compound & space group & system & functional & remark & surface energy [J/m2] & measured \\
\hline
chromium disilicide(110) slab & I4/mmm, #139 & 4.3 Å thin film & GGA-PBEsol & doubtful & 2.23 & - \\
CoAs & Pnma & (010) surface, 5.2 Å film & MACE-MPA-0 (machine-learned potential) & - & 1.22 & - \\
ordered LiTa0.5Nb0.5O3(010) slab & Amm2, #38 & 6.6 Å thin film & GGA-PBE & doubtful: it includes the strain energy of another functional's geometry & 0.10 & - \\
wurtzite cadmium telluride(11-20) slab & - & 9.3 Å thin film & RPBE+D3 & doubtful: it includes the strain energy of another functional's geometry & 0.24 & - \\
Pd & Fm-3m & (001) surface, 11.7 Å film & GGA-PBE & doubtful: it includes the strain energy of another functional's geometry & 1.56 & Pd (fcc, Fm-3m): mean surface energy = 2.1 J/m² \\
D019 AlZr3(0001) slab & - & 5.0 Å thin film & AM05 & - & 1.91 & - \\
Sn2Si2Ge3C & Cm & (010) surface, 9.7 Å film & GGA-PBE & - & 0.36 & - \\
ordered Ga0.5Al0.5N(11-20) slab & R3m, #160 & 7.9 Å thin film & rSCAN & doubtful: it includes the strain energy of another functional's geometry & 2.23 & - \\
tetragonal rutile vanadium dioxide(100) slab & - & 11.5 Å thin film & SevenNet-0 (machine-learned potential) & - & 0.64 & - \\
VNbO4(110) slab & I41md, #109 & 4.7 Å thin film & GGA-PBEsol & - & 1.05 & - \\
zinc silicon nitride(11-20) slab & P3m1, #156 & 6.2 Å thin film & RPBE & doubtful: it includes the strain energy of another functional's geometry & 0.95 & - \\
tellurium-I(0001) slab & - & 13.9 Å thin film & r²SCAN & doubtful: it includes the strain energy of another functional's geometry & 0.60 & - \\
BiNiP(100) slab & Pca21, #29 & 12.0 Å thin film & GGA-PBE & doubtful: it includes the strain energy of another functional's geometry & 0.35 & - \\
NiCoSi4(101) slab & P4/mmm, #123 & 12.3 Å thin film & GGA-PBE & doubtful: it includes the strain energy of another functional's geometry & 1.34 & - \\
germanium disulfide-II(110) slab & - & 11.8 Å thin film & PBEsol+D3(BJ) & doubtful: it includes the strain energy of another functional's geometry & 0.79 & - \\
hexagonal close-packed rhodium(0001) slab & - & 6.5 Å thin film & WC & doubtful: it includes the strain energy of another functional's geometry & 2.40 & - \\
ordered Ga0.4Al0.6As(100) slab & Imm2, #44 & 4.1 Å thin film & LDA & doubtful: it includes the strain energy of another functional's geometry & 0.71 & - \\
PbAl(100) slab & C2/m, #12 & 10.6 Å thin film & EAM (force field) & - & 0.50 & - \\
FeVSb(110) slab & F-43m, #216 & 10.2 Å thin film & WC & doubtful: it includes the strain energy of another functional's geometry & 2.18 & - \\
alpha-quartz germanium dioxide(0001) slab & - & 7.5 Å thin film & GGA-PBEsol & doubtful: it includes the strain energy of another functional's geometry & 0.92 & - \\
PtGe4(101) slab & P4/nbm, #125 & 7.6 Å thin film & PET-MAD-S 1.6 (machine-learned potential) & - & 0.43 & - \\
Ga3PAsSb(010) slab & Cm, #8 & 8.2 Å thin film & r2SCAN+D3(BJ) & doubtful: it includes the strain energy of another functional's geometry & 0.78 & - \\
Pb2TeS & R-3m & (11-20) surface, 6.5 Å film & LDA & doubtful: it includes the strain energy of another functional's geometry & 0.64 & - \\
ordered Hg0.25Zn0.75S(010) slab & Cm, #8 & 7.7 Å thin film & GGA-PBEsol & - & 0.36 & - \\
NiFe3B2(110) slab & Fmm2, #42 & 3.6 Å thin film & MACE-MPA-0 (machine-learned potential) & - & 2.50 & - \\
η2-AlCu & C2/m & (100) surface, 10.9 Å film & MACE-MPA-0 (machine-learned potential) & - & 1.42 & - \\
InTe & C2/m & (110) surface, 8.3 Å film & GGA-PBE & doubtful: it includes the strain energy of another functional's geometry & 0.07 & - \\
PdTe2 & Pa-3 & (001) surface, 10.0 Å film & GGA-PBE & - & 0.25 & - \\
Ga4AlAs4Sb & Cm & (010) surface, 6.1 Å film & GGA-PBEsol & - & 0.71 & - \\
cubic cadmium selenide(110) slab & F-43m, #216 & 8.6 Å thin film & SevenNet-0+D3(BJ) (machine-learned potential) & - & 0.45 & - \\
ordered Ge0.5Si0.5O2(100) slab & P21, #4 & 4.3 Å thin film & GGA-PBEsol & - & 0.48 & - \\
LiAg2 & P-3m1 & (0001) surface, 6.8 Å film & GGA-PBE & - & 0.56 & - \\